First-principles data

ZnPd2Fe (space group P4/mmm), (110) face, slab thickness = 5.9 Å by HSE06 (remark: doubtful: it includes the strain energy of another functional's geometry) -> surface formation energy 1.35 J/m²
Cu2Ge3O8 (space group C2/m), (100) face, slab thickness = 4.8 Å by MACE-MPA-0 (machine-learned potential) (remark: not the ground state) -> surface formation energy 0.40 J/m²
SnNiSb (space group R-3m), (0001) face, slab thickness = 14.1 Å by LDA -> surface formation energy 0.62 J/m²
GaHgSbTe (space group R3m), (11-20) face, slab thickness = 8.9 Å by r²SCAN+D3(BJ) -> surface formation energy 0.41 J/m²
RuV2 (space group P-3m1), (10-10) face, slab thickness = 10.7 Å by PBEsol -> surface formation energy 3.07 J/m²
SnRbCl2I (space group P-1), (110) face, slab thickness = 13.8 Å by PBEsol -> surface formation energy 0.09 J/m²
Co2Fe (space group C2/m), (001) face, slab thickness = 4.0 Å by PBEsol+SOC -> surface formation energy 2.57 J/m²
PbIn2HgCl4 (space group C2/m), (010) face, slab thickness = 6.5 Å by r2SCAN -> surface formation energy 0.22 J/m²
CeTiGe (space group P4/nmm), (100) surface, 4.0 Å film by CHGNet 0.3.0 (machine-learned potential) -> surface formation energy 1.10 J/m²
Zn4CoHf5 (space group P4/mmm), (110) face, slab thickness = 4.6 Å by LDA (remark: doubtful: it includes the strain energy of another functional's geometry) -> surface formation energy 2.32 J/m²
InAu3Sb2 (space group I4/mmm), (100) face, slab thickness = 5.9 Å by r2SCAN -> surface formation energy 0.64 J/m²
Al2Ag2La (space group I4/mmm), (100) face, slab thickness = 6.7 Å by SOGGA (remark: doubtful: it includes the strain energy of another functional's geometry) -> surface formation energy 1.33 J/m²
MoWNb2 (space group P4/mmm), (110) face, slab thickness = 9.0 Å by HSE06 (remark: doubtful: it includes the strain energy of another functional's geometry) -> surface formation energy 2.94 J/m²
Pb4SSe2Te (space group P4/mmm), (110) surface, 15.4 Å film by r2SCAN (remark: doubtful) -> surface formation energy 0.13 J/m²
Ga2Au2Y (space group I4/mmm), (100) face, slab thickness = 7.9 Å by HSE06 (remark: doubtful: it includes the strain energy of another functional's geometry) -> surface formation energy 1.15 J/m²
ZrTiSi4 (space group Pmma), (100) surface, 10.8 Å film by PBEsol -> surface formation energy 1.73 J/m²
Ir2PdNi (space group R-3m), (11-20) surface, 4.0 Å film by SOGGA (remark: doubtful: it includes the strain energy of another functional's geometry) -> surface formation energy 2.98 J/m²
AlGa2P2Sb (space group Cm), (010) face, slab thickness = 4.0 Å by PBEsol -> surface formation energy 0.61 J/m²
Sr3SSe2 (space group Immm), (010) surface, 12.3 Å film by MACE-MPA-0+D3(BJ) (machine-learned potential) -> surface formation energy 0.56 J/m²
beta-PbO2 (space group P42/mnm), (110) surface, 7.1 Å film by optB86b-vdW (remark: doubtful: it includes the strain energy of another functional's geometry) -> surface formation energy 0.86 J/m²
PbCa (space group P4/mmm), (101) face, slab thickness = 11.2 Å by HSE06 (remark: doubtful: it includes the strain energy of another functional's geometry) -> surface formation energy 0.54 J/m²
BaInAlTe4 (space group P4/nbm), (101) surface, 8.1 Å film by r2SCAN -> surface formation energy 0.44 J/m²
ZnMg2N2 (space group I4/mmm), (110) face, slab thickness = 13.3 Å by HSE06 -> surface formation energy 0.62 J/m²
CdGeN2 (space group I-42d), (110) face, slab thickness = 5.2 Å by PET-OMat-S (machine-learned potential) -> surface formation energy 1.37 J/m²